Calculated properties

Mg<sub>2</sub>Li<sub>4</sub>GeSe<sub>2</sub> (No. 164) by r2SCANh => magnetic moment 0.00 μB/atom
Be<sub>2</sub>CdMg<sub>2</sub>Te<sub>5</sub> (No. 9) by r2SCAN+rVV10 => magnetic moment 0.00 μB/atom
In4AsSe3 (I4/mmm) by r2SCAN+rVV10 => magnetic moment 0.00 μB/atom
GaPHCl (No. 164) by HSE06+D3 => magnetic moment 0.00 μB/atom